Computed values

| Compound | Symmetry | Theory | Calculated distance of the optical gap E_opt from 4.4 eV [eV] |
|---|---|---|---|
| ScHBr2 | No. 194 | derived from G0W0 with the Bethe-Salpeter equation (from r2SCAN) | 0.54 |